r2SCAN meta-GGA run on NaAlC4 (P42/nnm, no. 134) finished: electronic dielectric permittivity εel (r2SCAN meta-GGA) = 2.90
r2SCAN meta-GGA run on Li2LuAg (Fm-3m, no. 225) finished: D_calc = 6.67 g/cm3, atomization energy per atom = 2.52 eV per atom, electronic DOS g(EF) = 0.817 per eV per atom
r2SCAN+rVV10 run on RbBi (P21/c) finished: total magnetic moment per atom = 0.0 Bohr magnetons per atom
r2SCAN meta-GGA run on NaMn2SbSe (P4mm, no. 99) finished: maximum local magnetic moment = 4.08 μ_B, magnetization = 0.00 T, lowest energy among non-FM spin configurations, referenced to FM = -375 meV per magnetic atom
DFT (PBE) run on Sc2CrIr5B2 (P4/mbm, no. 127) finished: computed energy band gap = 0.0 eV
r2SCAN meta-GGA run on Na5EuO4 (P-42m) finished: D_calc = 3.51 g/cm3, ΔE vs. competing phases = 190 meV atom⁻¹, atomization energy per atom = 3.55 eV per atom
DFT (PBE) run on double perovskite LiLa2VO6 finished: atomic volume = 11 Å3/atom
r2SCAN+rVV10 fit to orders run on LiMnAs (P4/nmm, no. 129), transition: Néel finished: Curie-Weiss temperature from energy mapping = -2411 K, spin-wave bandwidth from exchange constants fitted to magnetic orderings = 149 meV, spin-wave velocity (total-energy mapping) = 39.8 km s⁻¹